First-principles data

SCAN run on PdSe (palladium monoselenide) (space group P6_3mc, No. 186) (remark: doubtful: it includes the strain energy of another functional's geometry) finished: energy relative to the P42/m phase = 283.2 meV/atom